| compound | symmetry | system | method | result |
|---|---|---|---|---|
| TiMg6O8 | #225 | under uniaxial strain of -1% in the [001] direction | CAM-B3LYP | frequency of the lowest Γ-point optical mode (negative values denote imaginary frequencies) 189.0 cm-1 |
| Al4Cu2Ta3 | #12 | - | PET-OMAD-S (machine-learned potential) | frequency of the lowest Γ-point optical mode (negative values denote imaginary frequencies) 33.95 cm-1 |
| Hg2BeTe3 | I4/mmm | - | MACE-MPA-0 (machine-learned potential) | frequency of the lowest Γ-point optical mode (negative values denote imaginary frequencies) -313.7 cm-1 |
| PbRhO3 | P63/mmc | - | DFT (PBEsol) | frequency of the lowest Γ-point optical mode (negative values denote imaginary frequencies) -149.0 cm-1; reflectance at 589 nm 25.84 %; n(589 nm) 2.788; k (589 nm) 0.829; k (193 nm) 2.210 |